Simulation summary

Within LDA (Quantum ESPRESSO, on a learned potential's structure), the Σ3(112) grain boundary of copper with solute C in interstice 1 is found to have a segregation energy per defect of -0.416 eV and a specific grain-boundary energy of 0.294 J m⁻².
the Cu Σ17(530) GB with S substituting for Cu at the small-volume site was studied in PET-MAD (a learned potential), where its segregation energy per defect equals -0.949 eV, its specific grain-boundary energy equals 0.498 J m⁻² and its GB excess volume equals 0.597 Å.